First-principles data

* tetragonal BaPtZnAl2 [I4mm]: hybrid DFT (HSE06) mean density of states in a window of roughly ±0.2 eV centred on EF 0.562 states/eV per atom
* Lu4S4TeSe [C2/m]: DFT (r2SCAN) volumetric mass density 6.384 g cm⁻³, mean NN distance 2.697 Å, a-axis length 6.616 Å, b-axis length 12.75 Å, lattice constant c 6.616 Å, β angle of the conventional unit cell 105.4 degrees